Simulation summary

## formation of surface-bound Al(CH3)2 and acac fragments from Al(acac)(CH3)2 adsorbed on the Al/Ir-terminated (110) facet of IrAl, acac: acetylacetonate
rev-vdW-DF2 results
remark: the saddle has no imaginary mode on a rigid slab; the barrier may be far too high, as the path may not begin at the reactant's lowest pose; DFT didn't follow the whole path
length of the breaking Al-O bond in the transition state: 2.60 Å
q_Bader(ads) at the TS: -0.57 e
ZPE difference between transition state and initial state: -0.07 eV

## the reaction Al(acac)I* → AlI* + acac* on Al/Rh-terminated RhAl(110), acac: acetylacetonate
rev-vdW-DF2 results
length of the breaking Al-O bond in the transition state: 2.41 Å
TS imaginary mode frequency with a frozen slab (absolute value): 170 cm^-1
q_Bader(ads) at the TS: -0.10 e
ZPE difference between transition state and initial state: -0.06 eV

## the reaction Al(dmap)Cl2* → AlCl2* + dmap* on Al-terminated θ-CuAl2(001), dmap: 1-dimethylamino-2-propoxide
rev-vdW-DF2 results
length of the breaking Al-O bond in the transition state: 3.61 Å
TS imaginary mode frequency with a frozen slab (absolute value): 92 cm^-1
q_Bader(ads) at the TS: -1.21 e
ZPE difference between transition state and initial state: -0.09 eV

## reaction AlH(CH3CH(CH3)O)* → AlH* + CH3CH(CH3)O* on Al-terminated γ-TiAl(110)
rev-vdW-DF2 results
length of the breaking Al-O bond in the transition state: 2.86 Å
TS imaginary mode frequency with a frozen slab (absolute value): 68 cm^-1
q_Bader(ads) at the TS: -1.44 e
ZPE difference between transition state and initial state: -0.02 eV

## dissociation of adsorbed Al(CH3CH(CH2)CH3)(acac) into adsorbed Al(CH3CH(CH2)CH3) and adsorbed acac on the Al/Ni-terminated NiAl(110) surface, acac: acetylacetonate
rev-vdW-DF2 results
remark: DFT didn't follow the whole path
length of the breaking Al-O bond in the transition state: 2.57 Å
TS imaginary mode frequency with a frozen slab (absolute value): 46 cm^-1
q_Bader(ads) at the TS: -0.25 e
ZPE difference between transition state and initial state: -0.01 eV

## elementary step Al(CH3CH(CH3)O)Cl* → CH3CH(CH3)O* + AlCl* on Al3Ti(110) (Al termination)
rev-vdW-DF2 results
remark: the saddle has no imaginary mode on a rigid slab
length of the breaking Al-O bond in the transition state: 3.48 Å
q_Bader(ads) at the TS: -1.32 e
ZPE difference between transition state and initial state: -0.03 eV

## the reaction Al(acac)I2* → AlI2* + acac* on Al/Co-terminated CoAl(110), acac: acetylacetonate
rev-vdW-DF2 results
remark: the program warned about an electronic state; the barrier may be far too high, as the path may not begin at the reactant's lowest pose
length of the breaking Al-O bond in the transition state: 2.81 Å
TS imaginary mode frequency with a frozen slab (absolute value): 24 cm^-1
q_Bader(ads) at the TS: -1.30 e
ZPE difference between transition state and initial state: -0.09 eV

## the reaction AlO* → Al* + O* on W(110)
rev-vdW-DF2 results
length of the breaking Al-O bond in the transition state: 2.51 Å
TS imaginary mode frequency with a frozen slab (absolute value): 46 cm^-1
q_Bader(ads) at the TS: -0.50 e
ZPE difference between transition state and initial state: -0.01 eV

## cleavage of adsorbed AlH(hfac) into surface-bound AlH and hexafluoroacetylacetonate fragments on Ir(111), hfac: hexafluoroacetylacetonate
rev-vdW-DF2 results
length of the breaking Al-O bond in the transition state: 2.76 Å
TS imaginary mode frequency with a frozen slab (absolute value): 96 cm^-1
q_Bader(ads) at the TS: 0.27 e
ZPE difference between transition state and initial state: -0.04 eV

## dissociation of adsorbed AlH(acac) into adsorbed AlH and adsorbed acac on Al/Sc-terminated Al3Sc(111), acac: acetylacetonate
rev-vdW-DF2 results
remark: DFT didn't follow the whole path
length of the breaking Al-O bond in the transition state: 1.90 Å
TS imaginary mode frequency with a frozen slab (absolute value): 65 cm^-1
q_Bader(ads) at the TS: -2.03 e
ZPE difference between transition state and initial state: -0.09 eV